Simulation summary

Within PBE, CuCrS2 [R3m] (+2% biaxial strain in the (0001) plane) is found to have a net magnetic moment of 0.8 μB per atom.
BaGdSi4 [Immm] (biaxially strained by +2% in the (010) plane) was studied in PBEsol, where its net magnetic moment equals 1.1 μB per atom.
MnFeNi2 [I-4m2] (+2.4% biaxial strain in the (001) plane) was studied in LDA (remark: not the ground state), where its net magnetic moment equals 1.8 μB per atom.
Within mBJ, CuCrO2 (cuprous chromite) [C2/m] (under an applied pressure of 5 GPa) is found to have a net magnetic moment of 0.0 μB per atom.
Within LAK, FeGe4Mn3 [R3] (under an applied pressure of 4 GPa) is found to have a net magnetic moment of 1.2 μB per atom.
AuMn2 [I4/mmm] was studied in PBEsol (remark: not the ground state), where its net magnetic moment equals 2.3 μB per atom.
LiNbO3-type FeInO3 (biaxially strained by +1% in the (11-20) plane) was studied in PBEsol (remark: not the ground state), where its net magnetic moment equals 0.6 μB per atom.
CsCuCl3 (cesium copper trichloride) [P6_3/mmc] was studied in PBEsol (remark: doubtful), where its net magnetic moment equals 0.2 μB per atom.